Simulation summary

V2W7 (space group P-3m1), (10-10) surface, 15.2 Å film
functional: DFT (PBEsol)
work function: 4.24 eV

Cu3Pt (space group P63/mmc), (0001) face, 8.4 Å film
functional: BLYP
work function: 4.75 eV

SnNiLaSi (space group Cmcm), (001) face, 4.3 Å film
functional: DFT (PBEsol)
work function: 4.11 eV

ZrGe3 (space group Cmcm), (001) surface, 5.7 Å film
functional: DFT-LDA
work function: 4.49 eV

Co7Ta6 mu phase, (10-11) face, 4.1 Å film
functional: r2SCAN meta-GGA
work function: 4.09 eV

GaNi2Ca (space group P63/mmc), (11-20) face, 10.2 Å film
functional: vdW-DF2
work function: 4.17 eV

Al5Pd4Co (space group P4/mmm), (101) face, 5.8 Å film
functional: DFT (PBEsol)
work function: 4.26 eV

Ga2Au2Ba (space group I4/mmm), (100) face, 6.8 Å film
functional: DFT (PBEsol)
work function: 3.38 eV